crystal	space group	system	method	result
TeSe5	C2	(100) surface, 21.1 Å film	LDA	calculated band gap 0.4 eV
Mn₂Fe₃Pd(010) surface	C2/m, #12	3.5 Å thick layer	PBEsol	surface energy per unit area 2.7 J m⁻²